Simulation summary

Cd4Se3Te (Cm) by HSE06@PBE -> computed VBM–CBM gap 1.07 eV
(110) bcc W surface, 20.1 Å thick film by DFT (PBEsol) -> computed VBM–CBM gap 0.00 eV [experimental value: bulk W (Im-3m): band gap 0 eV (a metal, no gap)]
Ge4STe3, two-dimensional (2D) nanosheet by HSE06 hybrid DFT -> computed VBM–CBM gap 0.91 eV
elpasolite Cs2NaScF6 (Fm-3m) by r2SCAN meta-GGA -> computed VBM–CBM gap 7.78 eV
(11-20) GeSi2 surface (P3m1), d_slab = 3.9 Å, hydrogen termination by HSEsol -> computed VBM–CBM gap 2.83 eV
GaK3P2 (C2/c) by optB88-vdW -> computed VBM–CBM gap 1.16 eV
Th2SiGe (Pmc21) by DFT (PBEsol) -> computed VBM–CBM gap 0.00 eV
AlGa7Te2Se2S4, sheet by r2SCAN meta-GGA -> computed VBM–CBM gap 2.02 eV